First-principles data

formula, space group, system, method, remark, density of states within about 0.4 eV of the Fermi level [states/eV per atom]
AlZn5Ag2, I4/mmm, "point defect Ag(Al)⁰, 32-site supercell", GGA-PBEsol, -, 0.274
PtIr, P4/nmm, "point defect Rh(Ir), site fraction 1/16", r²SCAN+SOC, "doubtful: the average over energy may be far from the value at the Fermi level itself, and can even change the other way", 1.096
AlCoTi, P63/mmc, "point defect Ga(Al) (site 1 of 2), site fraction 1/12", LDA, "doubtful: the average over energy may be far from the value at the Fermi level itself, and can even change the other way", 0.402
Pt2Rh, I4/mmm, -, HSE12, -, 0.943